Computed values

1. Ir(C2H4)Cp adsorbed on Ir(211) precovered with 4.4 CO per nm², 1.82 nm² cell: rev-vdW-DF2 (remark: this method missed its lab check on clean surfaces; the clean surface's cell may differ in width) change in adsorption energy relative to the clean surface (positive = weaker binding) 0.44 eV
2. CH3O on Ru(0001) precovered with C5HF6O2 (hfac) at 1.3 per nm², 1.59 nm² cell, hfac: hexafluoroacetylacetonate: RPBE//rev-vdW-DF2 (remark: the same calculation in rev-vdW-DF2 missed its lab check on clean surfaces; the clean surface's cell may differ in width) change in adsorption energy relative to the clean surface (positive = weaker binding) -0.16 eV
3. Mo(CO)2 adsorbed on the Mo(321) surface precovered with 10.8 × 10^14 N atoms/cm², lateral cell area: 1.11 nm²: r²SCAN+rVV10//rev-vdW-DF2 (remark: the same calculation in rev-vdW-DF2 missed its lab check on clean surfaces; the surface itself rearranges; the layer rearranges into a higher form than its reference, and a lower one may exist; the layer has a lower arrangement that the search missed; the search may have missed a lower arrangement of the layer; the clean surface was searched harder than the layer) change in adsorption energy relative to the clean surface (positive = weaker binding) 1.36 eV